Q: What does r2SCAN give for tetragonal FeCo4Ni4 (I4/mmm, no. 139)?
A: The density of states within about 0.2 eV of the Fermi energy is 0.966 states/eV per atom, the near-EF spin polarization is -72.02 % and the largest local spin magnetic moment μ_spin is 2.997 μ_B.

Task: estimate the r2SCAN result for orthorhombic ordered Ta0.5Nb0.5CoP (Pmn2_1, no. 31).
Answer: D_calc 10.02 g/cm³, ⟨dNN⟩ 2.337 Å, cell parameter a 3.571 Å, unit-cell edge length b 6.095 Å, lattice parameter c 6.906 Å and mean interatomic distance between tantalum and its 13 nearest neighbouring atoms 2.738 Å

Task: estimate the HSE06 result for a selenium-on-oxygen substitution (site 6 of 6) in monoclinic Ca2LaNbO6 (Pc, no. 7) (1 in 24).
Answer: theoretical largest energy gap near the Fermi level 4.259 eV and theoretical energy gap between occupied and unoccupied states 4.259 eV

Task: estimate the HSE06 result for a platinum-on-iridium substitution in A15 Mo3Ir (1 in 8).
Answer: substitution energy E_sub 0.04 eV

Task: estimate the r2SCAN result for the tetragonal YbPb (110) surface (P4/mmm, no. 123) (7.5 Å film).
Answer: ⟨dNN⟩ 3.366 Å, distance between the top and bottom atomic planes of the slab 5.143 Å and shortest interatomic distance 3.366 Å

Task: estimate the HSE06 result for a neutral Ca-on-Y antisite in SrCa2YPt (P4/mmm) (30-atom cell).
Answer: density of states within about 0.4 eV of the Fermi energy 0.643 states/eV per atom

Task: estimate the HSE06 result for orthorhombic ordered Mg2AgIn0.5Ga0.5S4 (Amm2, no. 38).
Answer: strong-absorption onset (α = 10 μm⁻¹) 4.213 eV, R(589 nm) 14.17 %, n at 589 nm 2.207, extinction coefficient at 589 nm 0.000, n at 193 nm 2.575 and extinction coefficient at 193 nm 0.978

Q: What does r2SCAN give for tetragonal Li2HgSiSe4 (I-42m, no. 121)?
A: The cell parameter a is 5.771 Å and the lattice parameter c is 11.53 Å.

Task: estimate the MS-B86bl result for a neutral Li interstitial in ZnCrPO5 (P-1) (32-atom cell) (remark: doubtful: the moment doesn't fit the electron count, so bands are partly filled on this k-mesh).
Answer: M_tot per cell 0.646 μ_B and largest local spin magnetic moment μ_spin 3.298 μ_B

Q: What does AM05 give for a rhodium-on-cobalt substitution (site 2 of 2) in orthorhombic LaYCo4 (Pmmm, no. 47) (1 in 16) (remark: doubtful: it includes the strain energy of another functional's geometry)?
A: The substitution energy E_sub is -0.67 eV.

Task: estimate the LDA result for a bismuth-on-selenium substitution in monoclinic MgAgSe2O6 (C2/m, no. 12) (1 in 6) (remark: doubtful: the average over energy may be far from the value at the Fermi level itself, and can even change the other way).
Answer: density of states within about 0.4 eV of the Fermi energy 0.298 states/eV per atom

Task: estimate the TM result for a platinum-on-rhodium substitution in tetragonal ScRh2Si2 (I4/mmm, no. 139) (1 in 10) (remark: doubtful: it includes the strain energy of another functional's geometry).
Answer: substitution energy E_sub 0.17 eV

Task: estimate the SevenNet-0 (machine-learned potential) result for hexagonal Ta2AgAl3 (P6_3/mmc, no. 194).
Answer: G_Hill 43.92 GPa, polycrystalline Young's modulus (Hill) 119.1 GPa, c11 211.9 GPa, c12 87.98 GPa, c13 101.6 GPa and c33 239.4 GPa

Task: estimate the GW (G0W0@r²SCAN) result for monoclinic Cd5ZnS5Te (Cm, no. 8).
Answer: theoretical largest energy gap near the Fermi level 1.370 eV and theoretical energy gap between occupied and unoccupied states 1.370 eV

Task: estimate the r²SCAN+D3(BJ) result for trigonal ordered PtSe1.6Te0.4 (P-3m1, no. 164).
Answer: cell parameter a 3.801 Å and lattice parameter c 25.78 Å

Task: estimate the r2SCAN result for Li substituting for Ru in L12 NbRu3 (Pm-3m) (1 in 24).
Answer: substitution energy E_sub 0.87 eV

Q: What does HSE06 give for a neutral native silver interstitial in tetragonal LaYAgZn (P4mm, no. 99) (32-atom cell)?
A: The density of states within about 0.4 eV of the Fermi energy is 0.674 states/eV per atom.

Q: What does r2SCAN give for monoclinic BiTeO4 (Cc, no. 9)?
A: The cell parameter a is 12.84 Å, the unit-cell edge length b is 5.607 Å and the lattice parameter c is 10.29 Å.

Q: What does AM05 give for a phosphorus-on-selenium substitution in tetragonal AuGaSe2 (P4_2/m, no. 84) (1 in 16) (remark: doubtful)?
A: The theoretical largest energy gap near the Fermi level is 1.767 eV.

Q: What does r2SCAN give for a neutral missing aluminum atom in orthorhombic La2Ru2Al (Immm, no. 71) (35-atom cell)?
A: The density of states within about 0.4 eV of the Fermi energy is 0.607 states/eV per atom.

Task: estimate the rev-vdW-DF2 result for a 2D form of monoclinic magnesium tungstate (C2/c, no. 15) (1 layer).
Answer: harmonic mean of the directional hole effective masses 1.038 m0

Q: What does r2SCAN give for hexagonal ordered Hf0.5Zr0.5NbN2 (P-6m2, no. 187)?
A: The cell parameter a is 3.049 Å and the lattice parameter c is 11.13 Å.

Q: What does HSE06 give for In substituting for V in NbVO5 (Pnma) (1 in 4) (remark: doubtful)?
A: The M_tot per cell is 2 μ_B.

Task: estimate the HSE06 result for Ti3Cu3S8 (R-3m).
Answer: ΔHf -1.02 eV/atom

Q: What does PBEsol+D3(BJ) give for In substituting for Cd in CdZnSeTe (Pmm2) (12.5% In)?
A: The theoretical largest energy gap near the Fermi level is 0.267 eV and the theoretical energy gap between occupied and unoccupied states is 0.000 eV.

Q: What does r2SCAN give for the trigonal LaAuAs (11-20) surface (P3m1, no. 156) (4.4 Å film)?
A: The theoretical energy band gap is 0.00 eV.

Q: What does HSE06 give for the tetragonal ordered Mg0.75Zn0.25Au (110) surface (P4/mmm, no. 123) (9.2 Å film)?
A: The density of states within about 0.2 eV of the Fermi energy is 0.265 states/eV per atom.

Q: What does PBEsol give for B substituting for Ge in Mg2GeO4 (Fd-3m) (1 in 8)?
A: The substitution energy E_sub is 2.30 eV.

Task: estimate the PBEsol result for Lu substituting for Y in Mg3Y3CuZnAl (P-6) (1 in 9).
Answer: substitution energy E_sub 0.17 eV

Task: estimate the LDA result for a neutral titanium antisite on the strontium site (site 1 of 2) in trigonal Sr3Ti2SnO9 (P-3m1, no. 164) (30-atom cell, from the pure elements) (remark: doubtful: it includes the strain energy of another functional's geometry).
Answer: defect formation energy 4.95 eV

Q: What does r²SCAN+D4 give for AcGaF6 (R-3m)?
A: The ΔHf is -3.77 eV/atom.

Q: What does PBEsol give for a neutral missing tantalum atom (site 3 of 3) in orthorhombic HfTa5Mo6 (Immm, no. 71) (24-atom cell, from the pure elements)?
A: The defect formation energy is 4.86 eV.